Computed values

HfGeO4 [I-4m2]
functional: LDA
lattice parameter a: 3.781 Å
cell parameter along the c axis: 10.05 Å
density: 7.281 g/cm3
nearest-neighbor distance averaged over all atoms: 1.912 Å

TiSi2O6 [C222]
functional: PBEsol
lattice parameter a: 5.175 Å
b-axis length: 9.455 Å
cell parameter along the c axis: 5.842 Å
density: 2.324 g/cm3
nearest-neighbor distance averaged over all atoms: 1.650 Å
shortest O–neighbor distance in the first coordination shell: 1.627 Å

TeSe5 [C2]
functional: PBE+D3(BJ)
lattice parameter a: 14.15 Å
b-axis length: 8.180 Å
cell parameter along the c axis: 5.278 Å
density: 5.681 g/cm3
nearest-neighbor distance averaged over all atoms: 2.489 Å
conventional unit cell angle β: 90.14 deg

CrTaS4 [P-6m2], biaxially strained by +4.5% in the (0001) plane
functional: rev-vdW-DF2
lattice parameter a: 3.335 Å
cell parameter along the c axis: 11.81 Å
density: 5.271 g/cm3
nearest-neighbor distance averaged over all atoms: 2.427 Å
shortest Cr–neighbor distance in the first coordination shell: 2.374 Å
maximum first-shell Cr–neighbour separation r_max: 2.374 Å

Tl4MnF7 [I-4m2]
functional: PBE+U
lattice parameter a: 7.675 Å
cell parameter along the c axis: 10.35 Å

K2AgGaCl6 [Fm-3m], biaxially strained by -1.5% in the (111) plane
functional: PBEsol
lattice parameter a: 9.948 Å
density: 3.163 g/cm3
nearest-neighbor distance averaged over all atoms: 2.615 Å
shortest Cl–neighbor distance in the first coordination shell: 2.371 Å
maximum first-shell Cl–neighbour separation r_max: 2.603 Å
strain component in the direction normal to (111): 2.014 %

GeSiO4 [Imm2], 2.5 GPa
functional: r2SCAN
lattice parameter a: 5.398 Å
b-axis length: 8.413 Å
cell parameter along the c axis: 9.288 Å
density: 2.594 g/cm3
nearest-neighbor distance averaged over all atoms: 1.627 Å
shortest O–neighbor distance in the first coordination shell: 1.591 Å

ZrTaSnSe6 [P3m1], uniaxial [11-20] strain of -0.5%
functional: r²SCAN+D3(BJ)
lattice parameter a: 3.701 Å
cell parameter along the c axis: 18.63 Å
density: 6.520 g/cm3
nearest-neighbor distance averaged over all atoms: 2.659 Å
shortest Ta–neighbor distance in the first coordination shell: 2.632 Å
maximum first-shell Ta–neighbour separation r_max: 2.636 Å

HfSi2O6 [C222], biaxially strained by -1.6% in the (100) plane
functional: PBE
lattice parameter a: 5.323 Å
b-axis length: 9.785 Å
cell parameter along the c axis: 5.950 Å
density: 3.544 g/cm3
nearest-neighbor distance averaged over all atoms: 1.668 Å
shortest Hf–neighbor distance in the first coordination shell: 1.946 Å

CdSn3O4 [Pmm2], 4.5 GPa
functional: r²SCAN+D3(BJ)
lattice parameter a: 3.683 Å
b-axis length: 7.607 Å
cell parameter along the c axis: 4.416 Å
density: 7.146 g/cm3
nearest-neighbor distance averaged over all atoms: 2.151 Å

Al4Te2SeS [Pm]
functional: PBE
lattice parameter a: 6.158 Å
b-axis length: 3.977 Å
cell parameter along the c axis: 9.523 Å
density: 3.377 g/cm3
nearest-neighbor distance averaged over all atoms: 2.501 Å
conventional unit cell angle β: 90.95 deg

Si4Ge3Sn [Pm], biaxially strained by +1% in the (001) plane
functional: PBEsol
lattice parameter a: 6.633 Å
b-axis length: 4.020 Å
cell parameter along the c axis: 6.856 Å
density: 4.078 g/cm3
nearest-neighbor distance averaged over all atoms: 2.405 Å
shortest Sn–neighbor distance in the first coordination shell: 2.538 Å

GaAl3O6 [R-3], biaxially strained by -2% in the (0001) plane
functional: PBEsol
lattice parameter a: 4.751 Å
cell parameter along the c axis: 14.05 Å
density: 4.476 g/cm3
nearest-neighbor distance averaged over all atoms: 1.845 Å
shortest Al–neighbor distance in the first coordination shell: 1.821 Å
maximum first-shell Al–neighbour separation r_max: 1.986 Å

Sr5NiSn3O12 [P31m]
functional: PBE+U
lattice parameter a: 10.20 Å
cell parameter along the c axis: 3.442 Å

Sn2GeSiO8 [Imm2], biaxially strained by -1.2% in the (001) plane
functional: PBE
lattice parameter a: 6.445 Å
b-axis length: 6.479 Å
cell parameter along the c axis: 6.087 Å
density: 6.090 g/cm3
nearest-neighbor distance averaged over all atoms: 1.875 Å
shortest Si–neighbor distance in the first coordination shell: 1.773 Å

W3MoSe2Te6 [Pm]
functional: PBE+D3(BJ)
lattice parameter a: 6.244 Å
b-axis length: 3.407 Å
cell parameter along the c axis: 13.29 Å
density: 9.227 g/cm3
nearest-neighbor distance averaged over all atoms: 2.645 Å
conventional unit cell angle β: 90.07 deg